Calculated properties

| Formula | Space group | Case | Method | Remark | Semilocal ionization energy [eV] | Electron affinity E_ea calculated with a semilocal XC functional [eV] |
|---|---|---|---|---|---|---|
| BaS3(1 0 1) slab | P-42_1m, no. 113 | - | r2SCAN | about 1.3 eV more on a face of like energy | 4.65 | 2.88 |
| stannite SnBeCu2S4(1 0 0) slab | - | - | r2SCAN | - | 4.99 | 4.54 |
| HgDyCsTe3(1 0 0) slab | Cmcm, no. 63 | against: water | r2SCAN+rVV10 | a learned potential puts a cut that couldn't be used 0.06 J/m² lower; 4f levels left out | 4.37 | 3.08 |
| Al2Te3(0 0 1) slab | Pmmn, no. 59 | - | r2SCAN+rVV10 | - | 4.65 | 3.85 |